Within DFT-HSE06, CuCo₅ in No. 65 (remark: doubtful: the cell isn't fully relaxed) is found to have an atomic volume of 11.9 Å³/atom. Within MS1, Nb3MoN2 in P3m1 is found to have a ΔHf of -0.59 eV/atom. Zr₃Ru₂Pt in No. 123 ((001) biaxial strain, ε = +3%) was studied in DFT-r2SCAN (remark: doubtful), where its E_strain equals 17.05 meV/atom and its average in-plane stress (tensile positive) equals 3.534 GPa. Within DFT-PBEsol, ZrMoSi in No. 139 is found to have a single-crystal elastic constant C33 of 337.6 GPa, a single-crystal elastic constant C44 of 85.41 GPa and a ν_VRH of 0.377. In₅GaAl₂N₂P₆ in No. 8 (under uniaxial strain of +1% in the [001] direction) was studied in DFT-r2SCAN, where its a equals 25.60 Å, its b lattice parameter equals 3.880 Å, its unit-cell edge length c equals 6.832 Å, its calculated density equals 4.481 g/cm^3, its average nearest-neighbor distance equals 2.295 Å and its shortest In–X distance (X in the first shell) equals 2.168 Å. Within DFT-PBEsol, Hf2Co3Fe in R-3m is found to have a ΔHf of -0.41 eV/atom. Within DFT-PBEsol, cubic sodium selenoantimonate (remark: doubtful) is found to have a static dielectric constant κ of 14.6. Mo3Al4 in I4/mmm was studied in PET-OMAD-S (machine-learned potential), where its bulk elastic modulus equals 157 GPa. BaRh₃Ge₂ in No. 191 was studied in DFT-PBEsol (remark: doubtful), where its DOS near EF (about ±0.2 eV) equals 0.266 states/eV per atom. Nb₇Ru in No. 229 was studied in DFT-HSE06, where its ΔHf equals -0.15 eV/atom. ThCr2Si2-type BaRh₂As₂ (under uniaxial strain of +1% in the [001] direction) was studied in DFT (LDA), where its DOS near EF (about ±0.2 eV) equals 0.696 states/eV per atom. Within DFT-PBEsol, Ca₃C in No. 67 is found to have a DOS near EF (about ±0.2 eV) of 0.825 states/eV per atom. Within DFT-r2SCAN, YPd₆Sb in No. 123 (under uniaxial strain of +1.2% in the [001] direction) is found to have an a of 5.686 Å, a unit-cell edge length c of 4.146 Å, a calculated density of 10.52 g/cm^3, an average nearest-neighbor distance of 2.829 Å, a shortest Y–X distance (X in the first shell) of 2.843 Å and a maximum distance from Y to its first-shell neighbors of 2.901 Å. Mg₆Te₅Se in No. 12 (under uniaxial strain of -2.4% in the [010] direction) was studied in DFT-r2SCAN, where its atomic volume equals 24.9 Å³/atom. In₃Al₂AsSb₄ in No. 44 (lattice fixed to that of In₃Ga₂AsSb₄) was studied in DFT-HSE06, where its strong-absorption onset (α = 10 μm⁻¹) equals 1.895 eV, its R at 589 nm equals 38.53 %, its n at 589 nm equals 4.122, its imaginary part of the refractive index at 589 nm equals 0.768, its n at 193 nm equals 0.939 and its imaginary part of the refractive index at 193 nm equals 2.367. Hf₂MnPt₉ in No. 123 was studied in rSCAN, where its calculated Eg equals 0.00 eV.